## AgNi2S4 in P2/m, under 3 GPa pressure
DFT (r2SCAN) results
mean atomic volume: 17 A^3/atom